Computed values

crystal  symmetry  system  method  result
Fe2Ni  Cmcm  (151) surface  r2SCAN  surface formation energy 2.43 J m-2
HfVO4  C2/m, monoclinic  -  r2SCAN  theoretical density 6.27 g/cc; energy relative to competing phases 59 meV/atom; cohesive energy of the solid 6.89 eV/atom